Simulation summary

clean (110) surface of AlAs, reaction Mg(C5H5)2(g) → MgC5H5* + C5H5* (dissociative adsorption; MgC5H5 goes to the As atom and C5H5 to the Al atom) at two bonded surface atoms (bare Al and bare As), 1.36 nm² cell; HSE06-D3(BJ)//r²SCAN+rVV10 (remark: not checked against measurements); binding energy before reaction (negative if bound) -1.47 eV; E_rxn at the most stable site found (product vs. separated reactants) -1.58 eV
alpha-alumina (R-3c), osmium-for-aluminum substitution (Os(Al)), net spin 3 μB at charge +2 and 2 μB at charge +1; HSE06 (remark: such values missed their lab check); reorganisation energy λ for q = +2, starting at the q = +1 equilibrium geometry 1.04 eV; Huang–Rhys S of the final charge state +2 after a vertical transition at the geometry of charge state +1 12; effective vibrational energy ħΩ of the charge +2 state along the +2/+1 configuration coordinate 78 meV; reorganisation energy λ for q = +1, starting at the q = +2 equilibrium geometry 1.05 eV; Huang–Rhys S of the final charge state +1 after a vertical transition at the geometry of charge state +2 12; effective vibrational energy ħΩ of the charge +1 state along the +2/+1 configuration coordinate 78 meV
amorphous oxide with a metal composition of In:Ga:Zn = 3:1:2, O atom (bonded to 1 In, 1 Ga and 1 Zn; 2.88 Å from the defect) at an O vacancy (charge +2; the missing O was bonded to 1 In, 1 Ga and 2 Zn; nearest metals Zn at 2.3 Å, In at 2.7 Å, Zn at 2.7 Å, Ga at 2.9 Å and Ga at 3.3 Å); r2SCAN (remark: not checked against measurements; a learned potential made the glass; without the cell's charged background, about 0.2 eV higher per unit of positive charge; with the core hole its sign may differ); O 1s BE shift (initial state only) vs. mean O BE of the defect-free film 0.40 eV; O 1s binding energy shift in the initial-state approximation, relative to the same atom without the defect 0.25 eV
amorphous In-Ga-O with In:Ga = 3:1, In atom (bonded to 5 O; 2.98 Å from the defect) at an O vacancy holding one H (charge -1; as H on metal; the missing O was bonded to 3 In and 1 Ga; nearest metals Ga at 1.3 Å, In at 1.7 Å, In at 2.6 Å, In at 2.6 Å and In at 3.7 Å); r2SCAN (remark: not checked against measurements; a learned potential made the glass; metals trap two of the electrons, and in HSE06 such forms are almost never as stable as charge +1; without the cell's charged background, about 0.2 eV higher per unit of positive charge; with the core hole its sign may differ); In 1s BE shift (initial state only) vs. mean In BE of the defect-free film -0.24 eV; In 1s binding energy shift in the initial-state approximation, relative to the same atom without the defect -0.21 eV